Computed values

r²SCAN predicts that one impact of a neutral 25 eV He atom on uncovered W(100) substrate (incident along the normal, on a line that passes 1.08 Å from W at the top and 1.44 Å from W 1.5 Å below the top, slab at 0 K, at the moment of the greatest force on the projectile) (remark: not checked against measurements; one trajectory, not a mean) has a potential energy with respect to the substrate at rest and the projectile at infinite separation of 17.62 eV.

r2SCAN+rVV10 gives PhNH2 on bare Mo(110) (adsorbed without dissociation, 0.89/nm²) (remark: this method missed its lab check) an adsorption energy (negative if bound) of -3.47 eV.

r2SCAN+rVV10 predicts that the reaction B-C + NH3 → B-NH2 + H-C of one molecule with one B-C bond in amorphous SiBCN with 8% H (modelled as Si28B24N54C8H10) (at one 1.55 Å bond picked as typical, with the attacked B bonded to 2 N and 1 C, and the leaving C to 2 B and 2 Si at angles of 99°, 111° and 118° to the bond, with the molecule beside it, before it reacts) (remark: the glass is a bond-switching model; other bonds change too) has a distance between the attacked B and the leaving C of 1.55 Å, a distance between the attacked B and the N of the molecule of 4.52 Å, a distance of the transferred hydrogen atom from the molecule's nitrogen atom of 1.03 Å and an interatomic distance between the departing C and the migrating H of 4.83 Å.

r2SCAN on HSE06 geometries predicts that a pair made of phosphorus substituting for silicon and nitrogen substituting for oxygen in alpha-quartz silicon dioxide (charge -1, spin 1/2, about C1 symmetry, nucleus: P with 1 N at 1.56 Å and 3 O at 1.65 to 1.79 Å, part of the defect and with the most spin) (remark: this charge is never the stable one) has a net unpaired spin inside the atomic Voronoi polyhedron of 0.486 electrons.

ωB97X-D3(BJ) gives gaseous InMeCl⁻ (singlet, anion of: chloro(methyl)indium) a Hirshfeld atomic charge of In of -0.07 e, a charge on the methyl ligand from Hirshfeld population analysis of -0.41 e and a Hirshfeld atomic charge of Cl of -0.53 e.

ωB97M-V//r2SCAN+rVV10 predicts that the reaction Mg(C5H5)2(g) + H* → MgC5H5* + C5H6(g) (exchange with a surface group; the molecule's C atom bonds to the surface group's H atom, and the rest of the molecule stays on the surface) at a surface N atom on H-covered In0.25Ga0.75N(000-1) (H on three top atoms in four, 1.11 nm² cell) (remark: not checked against measurements; a higher saddle may lie on the way; a lower path may exist; one random arrangement of the alloy) has an activation barrier relative to the adsorbed state of 2.75 eV, a transition-state energy relative to the separated reactants of 1.45 eV, an energy barrier of the reverse surface reaction, from adsorbed products of 1.92 eV and an overall energy barrier including desorption (largest rise from any state to a later one) of 2.75 eV.

LAK on r2SCAN geometries predicts that an O atom (bonded to 3 Ga; 3.86 Å from the defect) at interstitial H (charge +1; as a hydroxyl; nearest metals Ga at 2.5 Å, Ga at 2.7 Å, In at 2.7 Å, In at 2.7 Å and Ga at 2.8 Å) in a-In-Ga-O (cation ratio In:Ga = 1:1) (remark: such values missed their lab check; a learned potential made the glass) has a NQCC C_Q for ¹⁷O of 6.27 MHz.

r2SCAN+rVV10 gives HF adsorbed on bare Ru(10-10) (coverage 1.09 per nm², intact) (remark: this method missed its lab check) an adsorption energy (negative if bound) of -0.48 eV.

optB88-vdW//rev-vdW-DF2 gives SiH3OC(CH3)(CHC(CH3)(O))/Pt(111) (remark: the same calculation in rev-vdW-DF2 missed its lab check; a lower, chelated state may have been missed) an adsorption energy E_ads (negative = bound) of -1.25 eV and a reaction energy of formation from gaseous CH4, H2O, SiH4 and H2 of 3.74 eV.

LDA gives Mg-Si co-doped wurtzite AlN with 8.33% Mg and 8.33% Si on the cation sites ((0001) film, -2% biaxial strain, one Al40Mg4Si4N48 SQS, single-domain) (remark: not checked against measurements) a C11 of 416 GPa, a C12 of 169 GPa, a C13 of 115 GPa, a C33 of 408 GPa and a C44 of 102 GPa.

r²SCAN gives an O atom (bonded to 1 In and 3 Zn; 2.86 Å from the defect) at an O vacancy (charge 0; the missing O was bonded to 1 In and 3 Zn; nearest metals In at 1.3 Å, Zn at 1.7 Å, Zn at 2.4 Å, Zn at 2.6 Å and Zn at 3.5 Å) in a-In-Zn-O (cation ratio In:Zn = 1:2) (remark: not checked against measurements; a learned potential made the glass; with the core hole its sign may differ) an initial-state O 1s binding energy relative to the average for oxygen in the defect-free film of 0.23 eV and an initial-state oxygen 1s core-electron binding energy minus that of the same atom without the defect of 0.18 eV.

PW6B95-D3(BJ)//ωB97X-D3(BJ) predicts that the reaction of Al(CH3)3 with Si2H6 to form Al(SiH3)(CH3)2 and SiH3CH3 in the gas phase (remark: not checked against measurements) has a ΔrH(298 K) of -0.1 kJ mol⁻¹.